First-principles data

PBEsol gives Cs2CdPbBr6 (Fm-3m) (-1% biaxial strain in the (001) plane) a direction-averaged hole mass m_h (harmonic mean) of 0.481 mₑ, a ΔE vs. the undeformed cell of 1.403 meV atom⁻¹ and a mean in-plane stress σ_∥ (positive = tensile) of -0.603 GPa. LDA predicts that IrCo2 (I4/mcm) has a density of electronic states g(E) within roughly 0.4 eV on either side of the Fermi level of 1.402 states/eV per atom, a spin polarization near E_F of -35.09 % and a maximum local spin moment of 1.731 μ_B. PBE gives a nanosheet of Bi3AsSe6 (uniaxial strain of +1.2% parallel to the shortest primitive vector) (remark: doubtful) a conduction band minimum below the vacuum level of 5.21 eV. PBEsol predicts that HfTi3O8 (C222) (-3% biaxial strain in the (100) plane) has a unit cell dimension a of 5.598 Å, a cell length b of 9.556 Å, a cell parameter along the c axis of 5.256 Å, a ρ of 5.315 g/cc, a mean nearest-neighbour (NN) spacing of 1.936 Å and a shortest bond length from O to its first coordination sphere of 1.907 Å.